When H2 adsorbed on a full inhibitor layer of acetylacetone (enol) (bound by Hacac → C5H7O2* + ½ H2; 2.7 per nm²) on clean Co(0001) (1.47 nm² cell) is calculated with r2SCAN+rVV10, the change in the cell's dipole moment on adsorption (positive if its positive end points outward) is -0.01 e Å, the change in work function on adsorption is 0.01 eV, the zero-point correction to the adsorption energy is 0.06 eV and the harmonic entropy of adsorption (250 °C, 1 bar) is -80 J/(mol K).
When H2 adsorbed on product state of O-H* + Ru(C6H6)(chd) → O-Ru(C6H6)(chd·H)* on a-Al2O3 at 7.2 OH nm⁻² (1.11 nm² cell) is calculated with r2SCAN+rVV10 (remark: one patch of a glass that a learned potential made; the slab has a lower form), the change in the cell's dipole moment on adsorption (positive if its positive end points outward) is -0.01 e Å, the zero-point correction to the adsorption energy is 0.06 eV and the harmonic entropy of adsorption (250 °C, 1 bar) is -79 J/(mol K).
When H2O adsorbed on a full inhibitor layer of butyltrihydroxysilane (bound by Si(nBu)(OH)3 → SiC4H11O3* + ½ H2; 5.4 per nm²) on clean W(110) (1.48 nm² cell) is calculated with r2SCAN+rVV10 (remark: includes a rearrangement of the surface), the change in the cell's dipole moment on adsorption (positive if its positive end points outward) is 0.05 e Å, the change in work function on adsorption is -0.07 eV, the zero-point correction to the adsorption energy is 0.06 eV and the harmonic entropy of adsorption (250 °C, 1 bar) is -160 J/(mol K).
When tricarbonyl(trimethylenemethane)ruthenium adsorbed on β-phase Si3N4 (0001) facet with areal densities [Si-H] = 6.0 nm⁻² and [NH] = 6.0 nm⁻² (1.50 nm² cell) is calculated with r2SCAN+rVV10, the change in the cell's dipole moment on adsorption (positive if its positive end points outward) is 0.05 e Å, the zero-point correction to the adsorption energy is 0.01 eV and the harmonic entropy of adsorption (250 °C, 1 bar) is -172 J/(mol K).
When bis(cyclopentadienyl)ruthenium adsorbed on Si(100)-(2×1):OH,H (one pair per dimer, OH confined to one side of the dimer row) (1.18 nm² cell) is calculated with r2SCAN+rVV10, the change in the cell's dipole moment on adsorption (positive if its positive end points outward) is 0.38 e Å, the zero-point correction to the adsorption energy is 0.04 eV and the harmonic entropy of adsorption (250 °C, 1 bar) is -165 J/(mol K).
When (1,3-cyclohexadiene)(methylcyclopentadienyl)iridium adsorbed on amorphous SiO2 with 4.1 OH per nm² (1.45 nm² cell) is calculated with r2SCAN+rVV10 (remark: one patch of a glass that a learned potential made; the slab has a lower form), the change in the cell's dipole moment on adsorption (positive if its positive end points outward) is 0.24 e Å, the zero-point correction to the adsorption energy is 0.04 eV and the harmonic entropy of adsorption (250 °C, 1 bar) is -193 J/(mol K).
We ran r2SCAN+rVV10 on butanethiol adsorbed on bare cubic TaN(100), distorted (1.54 nm² cell) (remark: a structure isn't fully relaxed; the ideal slab's distortion is peculiar to this cell) and found that its change in the cell's dipole moment on adsorption (positive if its positive end points outward) is 0.45 e Å, its change in work function on adsorption is -0.54 eV, its zero-point correction to the adsorption energy is 0.02 eV and its harmonic entropy of adsorption (250 °C, 1 bar) is -185 J/(mol K).
When (tert-butyl)phosphine adsorbed on clean Ge(100)-p(2×2) with buckled dimers (1.28 nm² cell) is calculated with r2SCAN+rVV10, the change in the cell's dipole moment on adsorption (positive if its positive end points outward) is 0.69 e Å, the zero-point correction to the adsorption energy is 0.04 eV and the harmonic entropy of adsorption (250 °C, 1 bar) is -172 J/(mol K).
When (1-ethyl-1,4-cyclohexadiene)(ethylbenzene)ruthenium adsorbed on bare noncrystalline HfO2 (1.19 nm² cell) is calculated with r2SCAN+rVV10 (remark: one patch of a glass that a learned potential made), the change in the cell's dipole moment on adsorption (positive if its positive end points outward) is 0.79 e Å, the zero-point correction to the adsorption energy is 0.02 eV and the harmonic entropy of adsorption (250 °C, 1 bar) is -205 J/(mol K).
We ran r2SCAN+rVV10 on MoOCl4 adsorbed on hydroxylated rutile SnO2(110), with 4.7 terminal OH and 4.7 bridging OH per nm² (1.29 nm² cell) (remark: a lower, reacted state exists; includes a surface proton's move; sensitive to the slab's thickness) and found that its change in the cell's dipole moment on adsorption (positive if its positive end points outward) is -0.92 e Å, its zero-point correction to the adsorption energy is -0.03 eV and its harmonic entropy of adsorption (250 °C, 1 bar) is -180 J/(mol K).
When tetrakis(dimethylamido)hafnium adsorbed on bare TiC(100) (1.21 nm² cell) is calculated with r2SCAN+rVV10, the change in the cell's dipole moment on adsorption (positive if its positive end points outward) is 0.56 e Å, the change in work function on adsorption is -0.81 eV, the zero-point correction to the adsorption energy is 0.15 eV and the harmonic entropy of adsorption (250 °C, 1 bar) is -304 J/(mol K).
We ran r2SCAN+rVV10 on tetrakis(dimethylamido)hafnium adsorbed on clean Ru(10-10) (0.92 nm² cell) (remark: crowded by its periodic images; its electronic state is in doubt; r2SCAN+rVV10's magnetism here may be an artefact) and found that its change in the cell's dipole moment on adsorption (positive if its positive end points outward) is 0.82 e Å, its change in work function on adsorption is -1.61 eV, its zero-point correction to the adsorption energy is 0.07 eV and its harmonic entropy of adsorption (250 °C, 1 bar) is -302 J/(mol K).
When H2 adsorbed on Cu2O(100) with 5.6 bridging OH per nm² (a model of copper's native oxide), carrying the product of Mo(C6H6)2 → C12H11Mo* + H* (by C-H scission) (1.43 nm² cell) is calculated with r2SCAN+rVV10 (remark: the precursor's own reaction is doubtful), the change in the cell's dipole moment on adsorption (positive if its positive end points outward) is 0.00 e Å, the zero-point correction to the adsorption energy is 0.07 eV and the harmonic entropy of adsorption (250 °C, 1 bar) is -81 J/(mol K).
We ran r2SCAN+rVV10 on H2 adsorbed on disordered RuO2 layer on Ru(0001), with 3.8 OH per nm² (a model of ruthenium's native oxide), carrying the product of O-H* + RuO4 → O-RuO3(OH)* (1.57 nm² cell) (remark: one patch of a glass that a learned potential made; the reference surface relaxed to a lower form) and found that its change in the cell's dipole moment on adsorption (positive if its positive end points outward) is -0.03 e Å, its change in work function on adsorption is 0.04 eV, its zero-point correction to the adsorption energy is 0.13 eV and its harmonic entropy of adsorption (250 °C, 1 bar) is -116 J/(mol K).
When H2 adsorbed on a full inhibitor layer of trimethoxy(phenyl)silane (bound by SiPh(OMe)3 → SiC8H11O2* + CH3O*; 1.1 per nm²) on bare TiN(100) surface (1.78 nm² cell) is calculated with r2SCAN+rVV10, the change in the cell's dipole moment on adsorption (positive if its positive end points outward) is 0.04 e Å, the change in work function on adsorption is -0.04 eV, the zero-point correction to the adsorption energy is 0.12 eV and the harmonic entropy of adsorption (250 °C, 1 bar) is -106 J/(mol K).
When H2O adsorbed on a full inhibitor layer of acetic acid (bound by AcOH → C2H3O2* + H*; 3.2 per nm²) on pristine C54-TiSi2(001) (1.57 nm² cell) is calculated with r2SCAN+rVV10 (remark: includes a rearrangement of the surface; the slab has a lower form), the change in the cell's dipole moment on adsorption (positive if its positive end points outward) is 0.12 e Å, the change in work function on adsorption is -0.13 eV, the zero-point correction to the adsorption energy is 0.14 eV and the harmonic entropy of adsorption (250 °C, 1 bar) is -151 J/(mol K).
When (cyclopentadienyl)tris(dimethylamido)hafnium adsorbed on bare Cu(100) (1.01 nm² cell) is calculated with r2SCAN+rVV10 (remark: crowded by its periodic images; the adsorbed molecule has a nearly broken bond), the change in the cell's dipole moment on adsorption (positive if its positive end points outward) is 0.81 e Å, the change in work function on adsorption is -1.51 eV, the zero-point correction to the adsorption energy is -0.08 eV and the harmonic entropy of adsorption (250 °C, 1 bar) is -218 J/(mol K).
We ran r2SCAN+rVV10 on H2 adsorbed on AlN(0001), with NH2 on three in four of the top Al atoms and NH3 on the rest, carrying the product of N-H* + MoOF4 → N-MoOF3* + HF (1.00 nm² cell) (remark: the polar slab has an unscreened field; the precursor's own reaction is doubtful; the reference surface relaxed to a lower form) and found that its change in the cell's dipole moment on adsorption (positive if its positive end points outward) is 0.07 e Å, its zero-point correction to the adsorption energy is 0.07 eV and its harmonic entropy of adsorption (250 °C, 1 bar) is -74 J/(mol K).
We ran r2SCAN+rVV10 on MoF6 adsorbed on bare Ir(111) (1.02 nm² cell) (remark: the adsorbed molecule has a nearly broken bond) and found that its change in the cell's dipole moment on adsorption (positive if its positive end points outward) is -0.54 e Å, its change in work function on adsorption is 0.96 eV, its zero-point correction to the adsorption energy is 0.00 eV and its harmonic entropy of adsorption (250 °C, 1 bar) is -173 J/(mol K).
We ran r2SCAN+rVV10 on tetrakis(ethylmethylamido)hafnium adsorbed on amorphous InGaZnO4 with 6.9 OH per nm² (2.33 nm² cell) (remark: includes a rearrangement of the surface; one patch of a glass that a learned potential made; the adsorbed molecule has a nearly broken bond; the slab has a lower form) and found that its change in the cell's dipole moment on adsorption (positive if its positive end points outward) is 0.19 e Å, its zero-point correction to the adsorption energy is 0.12 eV and its harmonic entropy of adsorption (250 °C, 1 bar) is -278 J/(mol K).
We ran r2SCAN+rVV10 on GeCl4 adsorbed on Cl-terminated Si0.5Ge0.5(100)-(2×1) (one Cl per dimer atom) (1.22 nm² cell) (remark: one random arrangement of the alloy) and found that its change in the cell's dipole moment on adsorption (positive if its positive end points outward) is -0.03 e Å, its zero-point correction to the adsorption energy is 0.01 eV and its harmonic entropy of adsorption (250 °C, 1 bar) is -149 J/(mol K).